Calculated properties

Mg2PbSe2S [C2/m] by r²SCAN-L → mean atomic volume 22 Å^3/atom
tetragonal Mn2PtGe [P4/mmm] by r²SCAN+rVV10 → mean atomic volume 15 Å^3/atom